Simulation summary

According to r2SCAN, Bi2IrMg8 in C2/m has a mean imaginary part of the interband dielectric function from 800 to 2500 nm of 24. At the r2SCAN level, Hf3Ir5 in Cmmm shows a mean imaginary part of the interband dielectric function from 800 to 2500 nm of 32. At the r2SCAN level, Al3Ga4InSr2 in P-4m2 shows a mean imaginary part of the interband dielectric function from 800 to 2500 nm of 20. According to r2SCAN, AuCuPd2 in P4/mmm has a mean imaginary part of the interband dielectric function from 800 to 2500 nm of 28. According to r2SCAN, InSZr3 in C2/m has a mean imaginary part of the interband dielectric function from 800 to 2500 nm of 30. According to r2SCAN, AgNSc3 in Imma has a mean imaginary part of the interband dielectric function from 800 to 2500 nm of 17. According to r2SCAN, AuGaRh2 in P4/mmm has a mean imaginary part of the interband dielectric function from 800 to 2500 nm of 29. According to r2SCAN, Pd4Au5Bi in C2/m has a mean imaginary part of the interband dielectric function from 800 to 2500 nm of 53. According to r2SCAN, CrPd2Ag in P4/mmm has a mean imaginary part of the interband dielectric function from 800 to 2500 nm of 33. At the r2SCAN level, MoPt3Si4 in Pnma shows a mean imaginary part of the interband dielectric function from 800 to 2500 nm of 19. At the r2SCAN level, SmAu2Si2 in I4/mmm shows a mean imaginary part of the interband dielectric function from 800 to 2500 nm of 22. According to r2SCAN, Fe5Pt4 in I4/mmm has a mean imaginary part of the interband dielectric function from 800 to 2500 nm of 37.